single Ru adatom at a type-A step edge (square microfacet) of Ru(0001) with every third edge atom replaced by Mn | r2SCAN+rVV10 (remark: this method missed its lab check on metal adatoms; the program warned about an electronic state; the added element's arrangement is assumed) | energy change on adsorbing a free atom at the step's foot (negative if bound): -6.370 eV